Computed values

| formula | case | theory | remark | result |
|---|---|---|---|---|
| SiH(OH)2–OSiH3 + OH⁻ reaction in water (Si–O cleavage, cluster model of HSQ) | 3 additional explicit water molecules, 1 M etchant, associative mechanism | r2SCAN-D4/SMD//B3LYP-D4 | this method missed its lab check | ΔG‡(25 °C, largest rise from reactants or any earlier minimum) 51.6 kJ mol⁻¹; decadic logarithm of the Eyring–Polanyi rate per bond in s⁻¹ at 25 °C with etchant at 1 mol dm⁻³ 3.8 |
| the aqueous cleavage of the Si-O bond of Si(OH)2-O in the ring Si(OH)2O(Si(OH)2O) (a cluster model of strained SiO2) by acid hydrolysis with H3O⁺ | 3 further explicit waters, etchant at 1 mol/L, an alternative to the lowest path found, associative path | LC-ωPBE-D3(BJ)/SMD//B3LYP-D4 | this method missed its lab check; probably too high, as the hydronium must stay beside the bond | ΔG‡(25 °C, largest rise from reactants or any earlier minimum) 58.9 kJ mol⁻¹ |
| aqueous cleavage of the As-O bond of As(OH)2-OAs(OH)2 (a cluster model of the native oxide of a III-V compound of As) by water | 3 additional explicit water molecules, pure water, associative mechanism | ωB97M-V/SMD//B3LYP-D4 | this method missed its lab check | ΔG‡(25 °C, largest rise from reactants or any earlier minimum) 83.0 kJ mol⁻¹; log10 of the per-bond transition state theory rate in s⁻¹ at 25 °C in pure H2O -1.7 |
| aqueous cleavage of the Sn-O bond of Sn(OH)3-OZn(OH)(H2O)2 (a cluster model of an oxide of In, Ga, Zn or Sn, such as IGZO or ITO) by H2O2 (keeping its O-O bond) | 3 addl. explicit H2O, 1 M etchant, alt. path (not lowest found), ligand association at the metal first | ωB97M-V/C-PCM//B3LYP-D4 | this method missed its lab check; the metal has fewer neighbors than in many solids, so may react far more easily than its film; the metal may hold too few waters; ωB97M-V's barriers on metals are below measured ones; forms with a further bridge, which can be much lower, were left out | ΔG‡(25 °C, largest rise from reactants or any earlier minimum) 59.9 kJ mol⁻¹ |
| acidic Si–C hydrolysis (cluster: Si(OSiH3)(OH)2-CH3, model for: low-k SiCOH, etchant: aq. H3O⁺) | 3 extra explicit H2O, [etchant] = 1 M, direct, adduct-free alternative to the lowest pathway found | PBE0-D3(BJ)/SMD//B3LYP-D4 | this method missed its lab check; probably too high, as the hydronium must stay beside the bond | ΔG‡(25 °C, largest rise from reactants or any earlier minimum) 181.4 kJ mol⁻¹ |
| the aqueous cleavage of the Ge-O bond of GeF3-OSiH3 (a cluster model of SiGe's oxide) by water | 3 further explicit waters, in pure water, an alternative to the lowest path found, associative path | r2SCAN-D4/SMD//B3LYP-D4 | this method missed its lab check; rough, as a constrained structure stands in for a saddle | ΔG‡(25 °C, largest rise from reactants or any earlier minimum) 46.9 kJ mol⁻¹ |
| the aqueous cleavage of the Si-N bond of SiF3-NH2 (a cluster model of silicon nitride) by water | 3 further explicit waters, in pure water, associative path | PBE0-D3(BJ)/SMD//B3LYP-D4 | this method missed its lab check; ωB97M-V's Si-N barriers are far below those from measured etch rates | Gibbs energy of activation at 25 °C taken as the largest increase from the reactants or any preceding minimum on or off the reaction path 39.6 kJ mol⁻¹; log10 of the per-bond transition state theory rate in s⁻¹ at 25 °C in pure H2O 5.8 |
| the aqueous cleavage of the Si-Si bond of Si(SiH3)(OH)2-SiH3 (a cluster model of silicon) by HF with HCl | 3 further explicit waters, etchant at 1 mol/L, its parts already together, associative path | ωB97M-V/SMD//B3LYP-D4 | this method missed its lab check | ΔG‡(25 °C, largest rise from reactants or any earlier minimum) 84.6 kJ mol⁻¹; log10 of the pseudo-first-order Eyring rate constant per bond in s⁻¹ at 25 °C and 1 mol/L preassociated etchant -2.0 |
| aqueous Si–Si bond cleavage in SiH(SiH3)(OH)-SiH3 (a cluster model of silicon) by H2O with the assistance of H3PO4 | 3 additional explicit water molecules, 1 M etchant, associative mechanism | PBE0-D3(BJ)/SMD//B3LYP-D4 | this method missed its lab check | ΔG‡(25 °C, largest rise from reactants or any earlier minimum) 102.7 kJ mol⁻¹; decadic logarithm of the Eyring–Polanyi rate per bond in s⁻¹ at 25 °C with etchant at 1 mol dm⁻³ -5.2 |
| aqueous cleavage of the Si-O bond of Si(OH)3-OSO2OH (a cluster model of SiO2 in sulfuric acid) by water | 3 additional explicit water molecules, pure water, associative pathway, not the lowest one found | PBE0-D3(BJ)/SMD//B3LYP-D4 | this method missed its lab check | ΔG‡(25 °C, largest rise from reactants or any earlier minimum) 49.1 kJ mol⁻¹ |
| H3PO4-mediated Si–N bond cleavage in the Si(NHSiH3)2F-NHSiH3 cluster model of SiN_x in water | 3 additional explicit water molecules, 1 M etchant, associative mechanism | r2SCAN-D4/SMD//B3LYP-D4 | this method missed its lab check; ωB97M-V's Si-N barriers are far below those from measured etch rates | ΔG‡(25 °C, largest rise from reactants or any earlier minimum) 36.0 kJ mol⁻¹; decadic logarithm of the Eyring–Polanyi rate per bond in s⁻¹ at 25 °C with etchant at 1 mol dm⁻³ 6.5 |
| cleavage of the Si–Si bond in the Si cluster model Si(OH)3-SiH3 by HF in water | 6 additional explicit water molecules, 1 M etchant, associative mechanism | ωB97M-V/C-PCM//B3LYP-D4 | this method missed its lab check | ΔG‡(25 °C, largest rise from reactants or any earlier minimum) 78.1 kJ mol⁻¹; decadic logarithm of the Eyring–Polanyi rate per bond in s⁻¹ at 25 °C with etchant at 1 mol dm⁻³ -0.9 |
| the aqueous cleavage of the Si-O bond of Si(NH2)(OH)2-OSiH3 (a cluster model of silicon oxynitride) by HF | 3 further explicit waters, etchant at 1 mol/L, associative path | ωB97M-V/SMD//B3LYP-D4 | this method missed its lab check; probably overstates the barrier, as another protonated group would leave first | ΔG‡(25 °C, largest rise from reactants or any earlier minimum) 75.5 kJ mol⁻¹; decadic logarithm of the Eyring–Polanyi rate per bond in s⁻¹ at 25 °C with etchant at 1 mol dm⁻³ -0.4; log_10 of the per-bond second-order Eyring rate constant (M⁻¹ s⁻¹) at 25 °C in the dilute limit 7.3 |
| aqueous cleavage of the Si-O bond of Si(OH)2-O in the ring Si(OH)2O(Si(OH)2O)2 (a cluster model of strained SiO2) by H3PO4 | 3 additional explicit water molecules, 1 M etchant, associative mechanism | PBE0-D3(BJ)/SMD//B3LYP-D4 | this method missed its lab check | ΔG‡(25 °C, largest rise from reactants or any earlier minimum) 74.6 kJ mol⁻¹; decadic logarithm of the Eyring–Polanyi rate per bond in s⁻¹ at 25 °C with etchant at 1 mol dm⁻³ -0.3 |
| the aqueous cleavage of the Si-H bond of SiH(SiH3)2-H (a cluster model of silicon) by OH⁻ | 4 further explicit waters, etchant at 1 mol/L, an alternative to the lowest path found, associative path | LC-ωPBE-D3(BJ)/SMD//B3LYP-D4 | this method missed its lab check | ΔG‡(25 °C, largest rise from reactants or any earlier minimum) 77.0 kJ mol⁻¹ |
| aqueous cleavage of the Si-H bond of Si(OSiH3)(SiH3)(OH)-H (a cluster model of silicon with oxygen) by water | 3 additional explicit water molecules, pure water, associative mechanism | PBE0-D3(BJ)/SMD//B3LYP-D4 | this method missed its lab check | ΔG‡(25 °C, largest rise from reactants or any earlier minimum) 80.9 kJ mol⁻¹; log10 of the per-bond transition state theory rate in s⁻¹ at 25 °C in pure H2O -1.4 |
| cleavage of the Al–O bond of the aluminum silicate cluster model Al(OH)2(H2O)-OSi(OH)3 by HF2⁻ in water | 3 additional explicit waters, etchant concentration 1 mol/L, via initial coordination of the entering group to the metal | DLPNO-CCSD(T)/CBS//B3LYP-D4 plus ωB97M-V/SMD solvation | this method missed its lab check; the metal has fewer neighbors than in many solids, so may react far more easily than its film; the metal may hold too few waters; ωB97M-V's barriers on metals are below measured ones; forms with a further bridge, which can be much lower, were left out | ΔG‡(25 °C, largest rise from reactants or any earlier minimum) 69.7 kJ mol⁻¹; decadic logarithm of the Eyring–Polanyi rate per bond in s⁻¹ at 25 °C with etchant at 1 mol dm⁻³ 0.6 |
| HF2⁻ attack on cluster-modeled low-k organosilicate (Si(CH3)(OH)2-OH) in water with Si-O bond rupture | 3 additional explicit water molecules, 1 M etchant, associative mechanism | r2SCAN-D4/SMD//B3LYP-D4 | this method missed its lab check | ΔG‡(25 °C, largest rise from reactants or any earlier minimum) 56.3 kJ mol⁻¹; decadic logarithm of the Eyring–Polanyi rate per bond in s⁻¹ at 25 °C with etchant at 1 mol dm⁻³ 2.9 |
| the aqueous cleavage of the Si-O bond of Si(OH)-O at a bridgehead of the cage Si(OSiH2O)3SiH (a cluster model of SiO2) by OH⁻ | 3 further explicit waters, etchant at 1 mol/L, associative path | ωB97M-V/SMD//B3LYP-D4 | this method missed its lab check | ΔG‡(25 °C, largest rise from reactants or any earlier minimum) 63.3 kJ mol⁻¹; decadic logarithm of the Eyring–Polanyi rate per bond in s⁻¹ at 25 °C with etchant at 1 mol dm⁻³ 1.7; log_10 of the per-bond second-order Eyring rate constant (M⁻¹ s⁻¹) at 25 °C in the dilute limit 4.8 |
| aqueous Si-O scission with HF2⁻ as the etching species (Si(OSiH3)2(OH)-OSiH3 cluster for SiO2) | 3 additional explicit water molecules, 1 M etchant, associative mechanism | r2SCAN-D4/SMD//B3LYP-D4 | this method missed its lab check | ΔG‡(25 °C, largest rise from reactants or any earlier minimum) 40.4 kJ mol⁻¹; decadic logarithm of the Eyring–Polanyi rate per bond in s⁻¹ at 25 °C with etchant at 1 mol dm⁻³ 5.7 |
| aqueous reaction SiF2NH(SiH2NH)2 (ring cluster model of silicon nitride) + OH⁻ with Si–N cleavage at SiF2-NH | 3 additional explicit water molecules, 1 M etchant, associative mechanism | r2SCAN-D4/SMD//B3LYP-D4 | this method missed its lab check; ωB97M-V's Si-N barriers are far below those from measured etch rates | ΔG‡(25 °C, largest rise from reactants or any earlier minimum) 49.4 kJ mol⁻¹; decadic logarithm of the Eyring–Polanyi rate per bond in s⁻¹ at 25 °C with etchant at 1 mol dm⁻³ 4.1 |
| HF-induced Ge-Ge bond breaking in GeH(GeH3)F-GeH3 (a germanium cluster model) in water | 3 additional explicit water molecules, 1 M etchant, associative mechanism | ωB97M-V/SMD//B3LYP-D4 | this method missed its lab check; ωB97M-V's barriers for Ge and SiGe are far above those from measured etch rates | ΔG‡(25 °C, largest rise from reactants or any earlier minimum) 144.5 kJ mol⁻¹; decadic logarithm of the Eyring–Polanyi rate per bond in s⁻¹ at 25 °C with etchant at 1 mol dm⁻³ -12.5; log_10 of the per-bond second-order Eyring rate constant (M⁻¹ s⁻¹) at 25 °C in the dilute limit -12.5 |
| wet-etch step in which HF in water breaks the Si-Ge bond of the SiGe cluster model SiH2(OH)-GeH3 | 3 additional explicit water molecules, 1 M etchant, associative mechanism | PBE0-D3(BJ)/SMD//B3LYP-D4 | this method missed its lab check; ωB97M-V's barriers for Ge and SiGe are far above those from measured etch rates | ΔG‡(25 °C, largest rise from reactants or any earlier minimum) 64.7 kJ mol⁻¹; decadic logarithm of the Eyring–Polanyi rate per bond in s⁻¹ at 25 °C with etchant at 1 mol dm⁻³ 1.5 |
| aqueous-phase Si–O bond scission by H3PO4 in the Si model cluster SiH2(SiH3)-OH | 3 additional explicit water molecules, 1 M etchant, associative mechanism | LC-ωPBE-D3(BJ)/SMD//B3LYP-D4 | this method missed its lab check | ΔG‡(25 °C, largest rise from reactants or any earlier minimum) 49.5 kJ mol⁻¹; decadic logarithm of the Eyring–Polanyi rate per bond in s⁻¹ at 25 °C with etchant at 1 mol dm⁻³ 4.1 |